- Y2FeCrO6 (P21/c): DFT-r2SCAN ρ 5.73 g/cm³, decomposition energy ΔEd (compound minus competing phases) 6 meV atom⁻¹, cohesive energy (E_coh) 6.35 eV per atom
- monoclinic BiInO2 (P21/m), element: O: HSE06, with a core hole and no reference mean O 1s core-level binding energy from HSE06 core-hole calculations 528.95 eV
- hexagonal MnCu4In (P63mc): r2SCAN, with independent particles extinction coefficient k of the film at 365 nm 2.66, index of refraction of the film at 365 nm 1.74
- tetragonal CaCu2Si2(103) surface (I4/mmm): DFT-r2SCAN work function Φ 3.92 eV
- Sr3P4 (Fdd2), temperature: 900, bands: hse06, carriers: holes, doping: 19: AMSET without the carriers' screening of phonons (r2SCAN's bands fitted to HSE06's, with spin-orbit coupling) thermoelectric power from AMSET for 10¹⁹ holes/cm³ at 900 K 570 μV/K, peak thermoelectric power factor (PF) for holes calculated with AMSET at 900 K 5.6 μW/(cm K²), doping-optimised p-type AMSET power factor along the most favourable axis at 900 K 8.1 μW/(cm K²), ratio of the maximum p-type power factor along the best axis to the worst-axis power factor at the same carrier concentration (AMSET, 900 K) 2.2, maximum p-type thermoelectric figure of merit at 900 K (assumed κL) 0.45
- In3SbTe3 (Cm), (100) surface: r2SCAN+rVV10 (remark: may be polar) surface energy 0.45 J/m2
- rhombohedral AgGaSiO4 (R3c): DFT-r2SCAN formation energy per atom -2.01 eV per atom
- tetragonal CdZn3Te4 (I-42m): DFT-r2SCAN ρ 5.65 g/cm³, decomposition energy ΔEd (compound minus competing phases) 7 meV atom⁻¹, cohesive energy (E_coh) 2.38 eV per atom
- monoclinic Ba2PrOsO6(11-1) surface (C2/m): DFT-r2SCAN surface energy 1.06 J/m2
- hexagonal Sc7P3 (P63mc): DFT-r2SCAN (remark: the magnetic order is undecided) magnetic moment 0.11 μ_B/atom
- orthorhombic CaCu10Zn2 (Fmmm): DFT-r2SCAN modulus of rigidity 43 GPa, Young's modulus (Y) 114 GPa
- orthorhombic Tm3Os (Pnma): DFT-r2SCAN minimum over directions of the r2SCAN phonon-limited resistivity ρ at 300 K 100.10 uOhm cm
- tetragonal ThAsSe (P4/nmm), wavelength: 555, thickness: 200: DFT-PBEsol plasma energy (minimum over polarisation directions) 1.47 eV, Ep,mid/Ep,max of the three principal plasma energies 1, optical reflectivity at a wavelength of 555 nm 31 %, LSPR quality factor −ε′/ε″ (λ = 555 nm) 0.00, lightness index L* 64, CIELAB a* 3
- C49 HfSi2 (Cmcm): the RPA on the rivals' mixture (on r2SCAN's orbitals) RPA energy with respect to decomposition products 15 meV atom⁻¹
- monoclinic NaSm3Ti2Sb2O14 (P2/c): Boltzmann equation in r2SCAN fractional contribution of intermode tunnelling to κph at T = 300 K from the phonon Boltzmann equation in r2SCAN 40.24 %, mean fractional phonon linewidth at T = 300 K from r²SCAN Boltzmann transport calculations 3.97 %
- trigonal CuMn2O6(10-11) surface (P-31m): DFT-r2SCAN work function Φ 6.97 eV